Formula, Case, Method, e²qQ/h for ⁶⁹Ga [MHz], Spin-up minus spin-down electron count in the atom's Voronoi cell [electrons]
α-GaN, "As(N)-B(Ga) associate, charge +1, spin 1/2, about Cs symmetry, nucleus: Ga with 3 N at 1.92 to 1.93 Å and 1 As at 2.31 Å, 2.31 Å from the atom with the most spin, mean of 2 alike", DD-PBE0 on HSE06 geometries, 13.0, 0.014